Computed values

r2SCAN+rVV10 predicts that the tetragonal rutile tin(IV) oxide(110) surface has a surface energy of 1.57 J/m2.

r²SCAN gives the Mg2Si5As8(112) surface (P-4, no. 81) a surface energy of 0.45 J/m2.

r2SCAN+rVV10 predicts that the Ba4Bi2O(001) surface (I4mm, no. 107) has a surface energy of 0.43 J/m2.

r2SCAN+rVV10 gives the (01-15) face of scandium(III) bromide (ScBr3) (R-3c, no. 167) a surface energy of 0.38 J/m2.